DFT results

formula & symmetry & functional & plasma energy of the free electrons [eV] \\
\hline
Zr2SeS2 & C2/m & r²SCAN, from the optical spectrum & 4.06 \\
orthorhombic TlTh$_2$Te$_6$ & No. 71 & r²SCAN+rVV10, from the optical spectrum & 3.67 \\
tetragonal PbY$_2$Th$_2$O$_6$ & No. 139 & r²SCAN, from the optical spectrum & 3.62 \\
tetragonal SrHgCl & No. 129 & r²SCAN+rVV10, from the optical spectrum & 3.97 \\